PBE predicts that a neutral Ga-on-Mo antisite (Ga_Mo) in A15 Mo3Ga (supercell size: 32 atoms, chemical potential limit: Ga-rich) (remark: doubtful: it includes the strain energy of another functional's geometry) has a defect formation energy of 1.24 eV.
PET-OMat-S (machine-learned potential) gives a neutral In vacancy (next to 1 P and 3 Sb) in In2AlPSb2 (space group P3m1) (24-atom cell, from the pure elements) a defect formation energy of 1.75 eV.
PBEsol predicts that a neutral vacant Zn site (Va_Zn) in Mg2CdZnO4 (space group No. 25) (32-atom supercell, elemental reference states) (remark: doubtful) has a defect formation energy of 4.00 eV.
PBEsol predicts that a neutral vacant Sb site (Va_Sb) in zinc blende BSb (supercell size: 32 atoms, chemical potential limit: B-rich) has a defect formation energy of 6.25 eV.
PBEsol gives a neutral O interstitial (O_i) in RhIrO4 (space group No. 65) (24-atom supercell, elemental reference states) a defect formation energy of 3.11 eV.
LDA predicts that a neutral vacant O site (Va_O) in tetragonal rutile SnO2 (supercell size: 24 atoms, chemical potential limit: O-rich) has a defect formation energy of 4.38 eV.
rVV10 gives a neutral W interstitial in WMo3S8 (space group P-6m2) (48-atom cell, from the pure elements) a defect formation energy of 5.68 eV.
WC predicts that a neutral B interstitial (B_i) in TaP2 (space group No. 139) (supercell size: 27 atoms, chemical potential limit: P-rich) (remark: doubtful: it includes the strain energy of another functional's geometry) has a defect formation energy of 2.69 eV.
r2SCAN predicts that a neutral H interstitial (H_i) in TaTi3Si4 (space group No. 47) (32-atom supercell, elemental reference states) (remark: doubtful: it includes the strain energy of another functional's geometry) has a defect formation energy of 0.85 eV.
SevenNet-0 (machine-learned potential) gives a neutral Na-on-Lu antisite (Na_Lu) in Na3CaLuSe4 (space group No. 215) (36-atom supercell, elemental reference states) a defect formation energy of 2.74 eV.
rVV10 gives a neutral vacant Nb site (Va_Nb) (next to 2 C and 4 N) in Ti3Nb2CN4 (space group No. 8) (30-atom supercell, elemental reference states) (remark: doubtful: it includes the strain energy of another functional's geometry) a defect formation energy of 1.66 eV.
SCAN gives a neutral vacant Si site (Va_Si) (site 2 of 5) in CSi5 (space group No. 156) (supercell size: 24 atoms, chemical potential limit: Si-rich) (remark: doubtful: it includes the strain energy of another functional's geometry) a defect formation energy of 2.66 eV.
PBEsol+D3 gives a neutral As-on-P antisite in Ga2AlPAs2 (space group I-4m2) (30-atom cell, from the pure elements) a defect formation energy of 0.13 eV.
PBE gives a neutral H interstitial (H_i) in Ga2O3 (space group No. 2) (supercell size: 30 atoms, chemical potential limit: Ga-rich) a defect formation energy of 1.15 eV.
LDA gives a neutral vacant Zn site (Va_Zn) in spinel ZnGa2O4 (space group No. 227) (28-atom supercell, elemental reference states) (remark: doubtful: it includes the strain energy of another functional's geometry) a defect formation energy of 7.25 eV.
LDA gives a neutral Al-on-Ru antisite (Al_Ru) in Heusler TiRu2Al (space group No. 225) (32-atom supercell, elemental reference states) a defect formation energy of -0.06 eV.
MACE-MPA-0+D3(BJ) (machine-learned potential) gives a neutral H interstitial (H_i) in ScGaAl2N4 (space group No. 6) (32-atom supercell at +3% equibiaxial strain in (010) ({11-20} in the parent's Miller-Bravais indices), pure elements as reservoirs) a defect formation energy of 0.62 eV.
PET-OMat-S (machine-learned potential) gives a neutral vacant Ru site (Va_Ru) (site 2 of 2) in TiRu2NbO8 (space group No. 35) (24-atom supercell, elemental reference states) a defect formation energy of 2.39 eV.
PBEsol gives a neutral B interstitial (B_i) in C15 CaPt2 (space group No. 227) (supercell size: 24 atoms, chemical potential limit: Ca-rich) (remark: doubtful: it includes the strain energy of another functional's geometry) a defect formation energy of 1.40 eV.
r2SCAN gives a neutral vacant Ba site (Va_Ba) in BaPtP (space group No. 198) (24-atom supercell, elemental reference states) a defect formation energy of 2.89 eV.
PBE gives a neutral In-on-Al antisite (In_Al) in In3AlO6 (space group No. 146) (40-atom supercell, elemental reference states) a defect formation energy of 3.81 eV.
LDA gives a neutral vacant Ga site (Va_Ga) in LaGa2 (space group No. 191) (supercell size: 24 atoms, chemical potential limit: Ga-rich) (remark: doubtful: it includes the strain energy of another functional's geometry) a defect formation energy of 2.24 eV.
SevenNet-0 (machine-learned potential) gives a neutral vacant B site (Va_B) (site 2 of 2) in FeNiB2 (space group No. 11) (32-atom supercell, elemental reference states) a defect formation energy of 0.56 eV.
MACE-MPA-0 (machine-learned potential) gives a neutral Mg interstitial (Mg_i) in MgZn3O4 (space group No. 156) (32-atom supercell, elemental reference states) a defect formation energy of 1.69 eV.
PBEsol predicts that a neutral vacant Cu site (Va_Cu) in CuAl6 (space group No. 12) (supercell size: 35 atoms, chemical potential limit: Al-rich) has a defect formation energy of 0.69 eV.
SevenNet-0+D3(BJ) (machine-learned potential) gives a neutral vacant Se site (Va_Se) (next to 4 Cd) in MgCd4Se3Te2 (space group No. 8) (30-atom supercell, elemental reference states) a defect formation energy of 2.53 eV.
LDA gives a neutral vacant Al site (Va_Al) in Mg2AlIn (space group No. 10) (32-atom supercell, elemental reference states) (remark: doubtful: it includes the strain energy of another functional's geometry) a defect formation energy of 0.59 eV.
PBE+D3(BJ) gives a neutral S-on-Se antisite (next to 3 Mo) in MoVS2Se2 (space group P3m1) (24-atom cell, from the pure elements) a defect formation energy of -0.53 eV.
LDA gives a neutral vacant Ga site (Va_Ga) (site 2 of 3) in InGa5N6 (space group No. 146) (24-atom supercell, elemental reference states) (remark: doubtful: it includes the strain energy of another functional's geometry) a defect formation energy of 8.23 eV.
PBE+D3(BJ) predicts that a neutral vacant O site (Va_O) (next to 1 As and 1 Si) in As2Si3O9 (space group No. 176) (28-atom supercell, elemental reference states) has a defect formation energy of 4.22 eV.
PBE predicts that a neutral As-on-In antisite (next to 1 As and 3 P) in In3Ga2P3As2 (space group Cm) (30-atom cell, from the pure elements) has a defect formation energy of 1.68 eV.
SevenNet-l3i5 (machine-learned potential) gives a neutral vacant N site (Va_N) (site 5 of 8) in SiGe5N8 (space group No. 6) (28-atom supercell, elemental reference states) a defect formation energy of 1.94 eV.